DFT results

r2SCAN+D3(BJ)-ATM run on SiGeO4 (space group #1) (remark: doubtful: it includes the strain energy of another functional's geometry) finished: formation energy referenced to the C2 phases of GeO2 and SiO2 = 10.65 meV atom⁻¹